Calculations on Ni substitutionals on Ti sites at the (011) TB in C54 TiSi2 (0.88 solute atoms per nm², with a the shortest axis and c the longest) with DFT-r2SCAN yield a minimum Ni-Si internuclear distance of 2.48 Å, a QTAIM (Bader) atomic charge of the Ni solute of -0.08 e and a Δδn (normal expansion, relative to clean GB) of -0.01 Å.
Calculations on Ni substituting for Mo at the (112)[1-10] symmetric tilt grain boundary in C11b MoSi2 (1.22 solute atoms per nm²) with DFT-r2SCAN yield a minimum Ni-Si internuclear distance of 2.37 Å, a minimum Ni-Mo internuclear distance of 2.97 Å, a QTAIM (Bader) atomic charge of the Ni solute of -0.30 e and a Δδn (normal expansion, relative to clean GB) of -0.01 Å.
Calculations on Ni_Co substitution at the Σ11 (113)[1-10] STGB in CaF2-type CoSi2 (2.13 solute atoms per nm²) with DFT-r2SCAN (remark: the solute's site lies off the boundary plane) yield a minimum Ni-Si internuclear distance of 2.32 Å, a minimum Ni-Co internuclear distance of 2.53 Å and a Δδn (normal expansion, relative to clean GB) of 0.01 Å.